DFT results

* C3H5KO4 [P21/c]: r2SCAN+rVV10 mean K Bader volume 19.5 Å³, mean H Bader volume 4.4 Å³, mean C Bader volume 6.0 Å³, mean O Bader volume 16.0 Å³
* Ca2Pd2Al [C2/c]: r²SCAN modulus of the aluminum nuclear quadrupole coupling e²Qq/h 6.00 MHz, max. NQR freq. (Al) 1.75 MHz